Sr4Pt2Cu (space group R-3m)
functional: r²SCAN
states at the Fermi level: 0.61 per eV per atom

monoclinic Ca2Pt2In3Sn (space group Cm)
functional: r²SCAN
states at the Fermi level: 0.33 per eV per atom

hexagonal Gd3NiGa5 (space group P-62m)
functional: r²SCAN
states at the Fermi level: 0.25 per eV per atom

orthorhombic Sc2GeAs (space group Cmcm)
functional: r²SCAN
states at the Fermi level: 0.32 per eV per atom

tetragonal DyOs2Si2 (space group I4/mmm)
functional: r²SCAN
states at the Fermi level: 0.51 per eV per atom

VNi4Zn3 (space group P4/mmm)
functional: r²SCAN
states at the Fermi level: 0.52 per eV per atom

orthorhombic Sc5As2P2 (space group Cmce)
functional: r²SCAN
states at the Fermi level: 0.72 per eV per atom

orthorhombic Nb6Mo5Si (space group Immm)
functional: r²SCAN
states at the Fermi level: 0.56 per eV per atom